DFT results

| Compound | Space group | Functional | E_onset (direct absorption, α = 1/μm) [eV] | Calculated blueshift of the absorption onset from the bandgap [eV] | E_onset (direct absorption, α = 10/μm) [eV] | α at 589 nm (direct transitions only) [per μm] | Photovoltaic efficiency limit of a 0.5 μm film from direct optical transitions [%] |
|---|---|---|---|---|---|---|---|
| monoclinic Rb3La2YS6 | C2/m, No. 12 | r2SCAN+rVV10 shifted to the HSE06 gap | 3.72 | 0.31 | 3.85 | 0.00 | 0.5 |
| orthorhombic SrIn2Se2S2 | Cccm, No. 66 | r2SCAN+rVV10 shifted to the HSE06 gap | 3.05 | 0.12 | 3.62 | 0.00 | 4.0 |
| monoclinic Li2CePuCl8 | P2/m, No. 10 | r2SCAN+U shifted to the HSE06 gap | 5.27 | 1.64 | 5.44 | 0.00 | 0.0 |
| KLiBi2F8 | P-1 | r2SCAN shifted to the HSE06 gap + spin-orbit coupling | 5.55 | 0.68 | 5.76 | 0.00 | 0.0 |
| FrBiF6 | R-3 | r2SCAN shifted to the HSE06 gap | 5.41 | 0.27 | 5.63 | 0.00 | 0.0 |
| hexagonal Fe2BP3O12 | P63/m, No. 176 | r2SCAN+U shifted to the HSE06 gap | 4.15 | 0.04 | 4.21 | 0.00 | 0.0 |
| monoclinic Li3GaRh2O6 | C2/m, No. 12 | r2SCAN shifted to the HSE06 gap | 3.91 | 0.08 | 4.18 | 0.00 | 0.1 |
| monoclinic CsCuZn2Cl6 | C2/c, No. 15 | r2SCAN+rVV10 shifted to the HSE06 gap | 4.47 | 0.37 | 5.97 | 0.00 | 0.0 |